Computed values

Task: estimate the r²SCAN+rVV10 result for NaGeP (P6_3mc).
Answer: ΔEf -0.36 eV/atom

Q: What does DFT (r2SCAN) give for CaTeMoO6 (P-42_1m) (remark: doubtful: it includes the strain energy of another functional's geometry)?
A: The ΔEf is -2.18 eV/atom.

Task: estimate the DFT (r2SCAN) result for Hf4MnRh3 (P4/mmm).
Answer: ΔEf -0.71 eV/atom

Q: What does PBEsol+D3 give for KRb3Ge2I8 (Amm2) (remark: doubtful: it includes the strain energy of another functional's geometry)?
A: The ΔEf is -1.51 eV/atom.

Task: estimate the DFT (PBEsol) result for ZrPdAg (P6_3/mmc).
Answer: ΔEf -0.44 eV/atom

Task: estimate the SevenNet-0 (machine-learned potential) result for Hf3Ir3Co3Al2In (Imm2).
Answer: ΔEf -0.72 eV/atom

Task: estimate the hybrid DFT (HSE06) result for CdPo (F-43m) (remark: doubtful: it includes the strain energy of another functional's geometry).
Answer: ΔEf -0.40 eV/atom

Task: estimate the DFT (PBEsol) result for Mg8Ag2In (Imm2).
Answer: ΔEf -0.10 eV/atom

Task: estimate the MS-PBEl result for CaYPt2 (P4/mmm) (remark: doubtful: it includes the strain energy of another functional's geometry).
Answer: ΔEf -1.00 eV/atom

Task: estimate the SevenNet-l3i5 (machine-learned potential) result for Sr2TaN3 (C2/c).
Answer: ΔEf -1.18 eV/atom

Task: estimate the rev-vdW-DF2 result for MoVSe4 (Pmma) (remark: doubtful: it includes the strain energy of another functional's geometry).
Answer: ΔEf -0.67 eV/atom

Q: What does hybrid DFT (HSE06) give for PBr5 (Pbcm) (remark: doubtful: it includes the strain energy of another functional's geometry)?
A: The ΔEf is -0.42 eV/atom.
Measurements on it find a formation enthalpy of -270 kJ/mol, or -0.47 eV/atom (298 K).